Simulation summary

| Crystal | Symmetry | Case | Method | Remark | Result |
|---|---|---|---|---|---|
| α-gallia | R-3c | Mn at the Ga position (Mn_Ga) | DFT (r2SCAN) | - | manganese Bader net charge at a total defect charge of +3 2.08 e; manganese Bader net charge at a total defect charge of +2 2.05 e; manganese Bader net charge at a total defect charge of +1 2.01 e; manganese Bader net charge at a total defect charge of 0 1.83 e; manganese Bader net charge at a total defect charge of -1 1.50 e |
| zinc-blende GeSi | - | Mn interstitial defect (Mn_i) | DFT (r2SCAN) | - | manganese Bader net charge at a total defect charge of +2 0.84 e; manganese Bader net charge at a total defect charge of +1 0.62 e; manganese Bader net charge at a total defect charge of 0 0.45 e |
| bixbyite indium sesquioxide | Ia-3 | Mn at the In position (Mn_In), at the 24d position, 6 × O at ⟨d⟩ = 2.19 Å | DFT (r2SCAN) | - | manganese Bader net charge at a total defect charge of +2 2.04 e; manganese Bader net charge at a total defect charge of +1 1.99 e; manganese Bader net charge at a total defect charge of 0 1.81 e |
| tetragonal tin(II) oxide | - | Mn at the Sn position (Mn_Sn) | r2SCAN+rVV10 | - | manganese Bader net charge at a total defect charge of 0 1.38 e |
| 2H-molybdenum(IV) sulfide | P6_3/mmc | Mn at the Mo position (Mn_Mo) | r2SCAN+rVV10 | this charge state isn't settled | manganese Bader net charge at a total defect charge of +1 0.97 e |
| ZrO2 (zirconium oxide) | Pca2_1 | Mn at the Zr position (Mn_Zr) | DFT (r2SCAN) | - | manganese Bader net charge at a total defect charge of 0 2.00 e; manganese Bader net charge at a total defect charge of -1 1.83 e; manganese Bader net charge at a total defect charge of -2 1.56 e |
| anatase titanium(IV) oxide | - | Mn interstitial defect (Mn_i) | DFT (r2SCAN) | - | manganese Bader net charge at a total defect charge of +6 2.03 e; manganese Bader net charge at a total defect charge of +5 2.02 e; manganese Bader net charge at a total defect charge of +4 1.94 e; manganese Bader net charge at a total defect charge of +3 1.75 e; manganese Bader net charge at a total defect charge of +2 1.57 e |
| substitutional Mn on the W site with an adjacent H adatom in freestanding single-layer 2H-WSe2 | - | - | hybrid DFT (HSE06) | the same atoms are lower as another defect; such sites, shapes and spins missed their lab check | net Bader charge of Mn in the -1 charge state 1.02 e; d_NN(H–Se), q = -1 1.49 Å; elevation of the hydrogen atom above the sheet's outer plane of atoms with charge -1 1.15 Å; net Bader charge of H in the -1 charge state -0.10 e; net magnetic moment from spin at q = -2 4 μB; d_NN(Mn–Se), q = -2 2.42 Å |
| wurtzite AlN | P63mc | interstitial Mn | DFT (r2SCAN) | - | manganese Bader net charge at a total defect charge of +4 1.48 e; manganese Bader net charge at a total defect charge of +3 1.17 e; manganese Bader net charge at a total defect charge of +1 0.34 e; manganese Bader net charge at a total defect charge of -1 -0.76 e |
| β-trisilicon tetranitride | - | Mn at the Si position (Mn_Si) | DFT (r2SCAN) | - | manganese Bader net charge at a total defect charge of +1 1.73 e; manganese Bader net charge at a total defect charge of 0 1.69 e; manganese Bader net charge at a total defect charge of -1 1.58 e; manganese Bader net charge at a total defect charge of -2 1.36 e |
| cuprite (dicopper oxide) | - | Mn at the Cu position (Mn_Cu) | DFT (r2SCAN) | - | manganese Bader net charge at a total defect charge of +1 1.18 e; manganese Bader net charge at a total defect charge of 0 0.99 e |